crystal; symmetry; system; theory; remark; result
neutral F atom interacting with a neutral Ni atom in vacuum; -; lowest-energy electronic solution found, vs. two non-interacting atoms; scalar-relativistic r²SCAN; not checked against measurements; "interatomic potential at 0.9 Å 50.29 eV; interatomic potential at 1 Å 27.82 eV; interatomic potential at 1.1 Å 13.86 eV; interatomic potential at 1.2 Å 5.455 eV; interatomic potential at 1.3 Å 0.558 eV; interatomic potential at 1.4 Å -2.179 eV"
gas-phase reaction Cu(OMe) → CuH + HCHO; -; -; ωB97M(2)//PBE0-D3(BJ); not checked against measurements; reaction enthalpy ΔHr at T = 298 K 73.7 kJ/mol
Mo(110) slab with a p(2×1) array of O adatoms in threefold-coordinated hollows (½ monolayer); -; "Cl atom (in ClH2Si; bonded to Si) of reacted SiH2Cl2 (split into ClH2Si (on O) and Cl (on Mo)), coverage 0.89 × 10¹⁴ cm⁻²"; PBEsol ΔSCF on r²SCAN+rVV10 geometries; "not checked against measurements; other products may be lower"; Cl 2p3/2 binding energy shift relative to Cl bonded to Si in gas-phase SiH2Cl2 (work function of the adsorbate-free surface added) -1.32 eV
amorphous InGaO_x (In/Ga = 3/1); -; "In atom (bonded to 5 O; 3.92 Å from the defect) at an O vacancy (charge 0; the missing O was bonded to 2 In and 2 Ga; nearest metals Ga at 1.8 Å, In at 1.9 Å, Ga at 2.2 Å, In at 2.7 Å and Ga at 3.3 Å)"; DFT (r2SCAN); "not checked against measurements; a learned potential made the glass; it may ionize in a larger cell; with the core hole its sign may differ"; "initial-state ΔBE(In 1s) vs. the In mean in the defect-free film -0.12 eV; In 1s binding energy shift in the initial-state approximation, relative to the same atom without the defect -0.03 eV"
alpha-Al2O3; R-3c; N on O's site next to a vacancy of Al, charge -1, spin 1/2, about C1 symmetry, nucleus: O with 4 Al at 1.87 to 1.97 Å, 2.78 Å from the atom with the most spin; r²SCAN on HSE06 geometries; in a test radical the isotropic part was over 25% off the all-electron value; "isotropic ¹⁷O HFCC -8.87 MHz; b(¹⁷O) in A∥ = a + 2b -3.45 MHz"
tetragonal NbAs; I41md; unsupported nanowire of diameter 0.44 nm with its axis along [100], made, wire stoichiometry NbAs2, 3 atoms in the 1D unit cell; PBEsol on rescaled r²SCAN geometries; -; Fermi-level DOS per atom 0.710 states/(eV atom)
zinc-blende SiGe; -; H-Sb pair (H_i–Sb_Si), ordered alloy, total magnetic moment 0 μB for q = +2 and 1 μB for q = +1, metastable configuration for q = +1; HISS; "one charge is never the lowest (negative U); the pair isn't bound at some charges; such values missed their lab check"; "spectral width of the emission at T = 0 K (e⁻ capture, initial q = +2) 0.09 eV; FWHM at 0 K of the luminescence from hole capture by a centre of charge +1 0.11 eV"
cubic Si; Fd-3m; decohesion at a (100) layer of germanium atoms substituting for silicon, 1.69 Ge atoms/nm² (1 per 4 primitive surface cells), charge-neutral supercell, cleaved between atomic layers 1.36 Å apart; DFT (r2SCAN); -; "cohesive stress at a rigid separation of 0.25 Å 20.8 GPa; cohesive stress at a rigid separation of 0.45 Å 31.1 GPa; cohesive stress at a rigid separation of 0.58 Å 32.7 GPa; cohesive stress at a rigid separation of 0.65 Å 32.5 GPa; cohesive stress at a rigid separation of 0.9 Å 26.9 GPa; cohesive stress at a rigid separation of 1.4 Å 17.5 GPa"